{"formula": "C15H10O2", "sg": "P-1, No. 2", "case": "1.5 GPa", "xc": "rVV10", "effective mass of electrons [m_0]": 1.45}
{"formula": "FeCaSb2O6", "sg": "R3, No. 146", "xc": "GGA-PBEsol", "remark": "doubtful", "isotropic Poisson ratio (VRH)": 0.323, "polycrystalline P-wave velocity [km s⁻¹]": 4.631}